## MoO2Cl2 adsorbed on fluorinated rutile SnO2(110), with 4.7 terminal F and 4.7 bridging F per nm², coverage 0.78 per nm², reacted: MoO2FCl2 (with F from the surface, on F and Sn)
HSE06-D3//r²SCAN+rVV10 results
remark: not checked against measurements; depends on the slab's thickness; other products may be lower
reactive adsorption energy from the gas (negative if exothermic): -0.82 eV

## SiH₂ on an a-Al₂O₃ surface with an OH density of 7.2 nm⁻², coverage 0.90 per nm², reacted: SiOH3 (with OH from the surface, on Al)
ωB97M-V//r²SCAN+rVV10 results
remark: not checked against measurements; one small patch, and a learned potential made the glass; the surface is metastable, as it has a lower form; other products may be lower
reactive adsorption energy from the gas (negative if exothermic): -2.11 eV

## Ti(NEtMe)4 adsorbed on α-cristobalite SiO2(101) with 4.9 single silanols per nm², coverage 0.61 per nm², reacted: TiC12H33N4 (with H from the surface, on O)
HSE06-D3//r²SCAN+rVV10 results
remark: the same calculation in r2SCAN+rVV10 missed its lab check; other products may be lower
reactive adsorption energy from the gas (negative if exothermic): -1.85 eV

## SF6 adsorbed on bare Ti(0001), coverage 0.84 per nm², reacted: split into SF (on Ti) and 5 × F (on Ti), 5 S-F bonds opened
vdW-DF2 results
remark: the same calculation in r2SCAN+rVV10 missed its lab check; other products may be lower
reactive adsorption energy from the gas (negative if exothermic): -21.54 eV

## NF₃ on Mo(110) with one threefold-hollow O per two surface Mo atoms in a (2×1) arrangement, coverage 0.89 per nm², reacted: split into N (on Mo) and 3 × F (on Mo), 3 F-N bonds opened
rev-vdW-DF2 results
remark: not checked against measurements; other products may be lower
reactive adsorption energy from the gas (negative if exothermic): -9.96 eV

## SiH2Cl2 adsorbed on bare amorphous InGaZnO4, coverage 0.86 per nm², reacted: split into SiH2Cl (on O and Zn) and Cl (on Ga), 1 Si-Cl bond opened
RPBE-D3//r²SCAN+rVV10 results
remark: not checked against measurements; one small patch, and a learned potential made the glass; other products may be lower
reactive adsorption energy from the gas (negative if exothermic): -2.40 eV

## Ti(OiPr)4 adsorbed on bare anatase TiO2(101), coverage 0.52 per nm², reacted: split into TiC9H21O3 (on O and Ti) and C3H7O (on Ti), 1 Ti-O bond opened
ωB97M-V//r²SCAN+rVV10 results
remark: not checked against measurements; other products may be lower
reactive adsorption energy from the gas (negative if exothermic): -3.20 eV

## adsorbed NH₂ on Si(111):H with every surface Si site bearing one H, coverage 0.87 per nm², reacted: NH3 (with H from the surface, on Si)
RPBE-D3//r²SCAN+rVV10 results
remark: not checked against measurements; electrons probably enter the slab's conduction band, so it's sensitive to the cell and method; other products may be lower
reactive adsorption energy from the gas (negative if exothermic): -1.66 eV

## Hf(NEtMe)4 adsorbed on hydroxylated bixbyite Y2O3(111), with 3.1 bridging OH per nm², coverage 0.52 per nm², reacted: HfC12H33N4 (with H from the surface, on O and Y)
rev-vdW-DF2//r²SCAN+rVV10 results
remark: not checked against measurements; other products may be lower
reactive adsorption energy from the gas (negative if exothermic): -1.82 eV

## GaCl₃ adsorbed on the clean β-Ga₂O₃(010) surface, coverage 0.73 per nm², reacted: split into GaCl2 (on Ga and O) and Cl (on Ga), 1 Ga-Cl bond opened
HSE06-D3//r²SCAN+rVV10 results
remark: not checked against measurements; counts from the monomer, though the vapour can be largely dimers; the surface is metastable, as it has a lower form; other products may be lower
reactive adsorption energy from the gas (negative if exothermic): -4.00 eV

## HfCp(NMe2)3 adsorbed on Ge(100)-(2×1), with one Cl on each dimer atom, coverage 0.78 per nm², reacted: split into HfC9H17N2Cl (with Cl from the surface, unbound) and C2H6N (on Ge), 1 Hf-N bond opened
HSE06-D3//r²SCAN+rVV10 results
remark: not checked against measurements; other products may be lower
reactive adsorption energy from the gas (negative if exothermic): -1.49 eV

## HF adsorbed on bare amorphous HfO2, coverage 0.84 per nm², reacted: split into F (on Hf) and H (on O), 1 F-H bond opened
ωB97M-V//r²SCAN+rVV10 results
remark: not checked against measurements; one small patch, and a learned potential made the glass; other products may be lower
reactive adsorption energy from the gas (negative if exothermic): -2.89 eV

## N2O adsorbed on Ir(111), with a quarter layer of O in fcc hollows (2×2), coverage 0.98 per nm², reacted: split into N2 (on Ir) and O (on Ir), 1 N-O bond opened
vdW-DF2 results
remark: not checked against measurements; other products may be lower
reactive adsorption energy from the gas (negative if exothermic): -1.91 eV

## EtSH adsorbed on hydroxylated wurtzite ZnO(10-10), with 3.0 terminal OH, 3.0 bridging OH and 3.0 H2O per nm², coverage 0.75 per nm², reacted: split into C2H5S (on Zn) and OH2 (with OH from the surface, unbound), 1 S-H bond opened
rev-vdW-DF2//r²SCAN+rVV10 results
remark: not checked against measurements; other products may be lower
reactive adsorption energy from the gas (negative if exothermic): -0.80 eV

## SiCl₄ adsorbed on bare hexagonal La₂O₃(0001), coverage 0.83 per nm², reacted: split into SiCl3 (on La and O) and Cl (on La), 1 Si-Cl bond opened
rev-vdW-DF2//r²SCAN+rVV10 results
remark: not checked against measurements; other products may be lower
reactive adsorption energy from the gas (negative if exothermic): -2.42 eV

## COS on the bare tungsten (110) surface, coverage 0.88 per nm², reacted: split into CO (on W) and S (on W), 1 S-C bond opened
rev-vdW-DF2 results
remark: the same calculation in r2SCAN+rVV10 missed its lab check; other products may be lower
reactive adsorption energy from the gas (negative if exothermic): -4.55 eV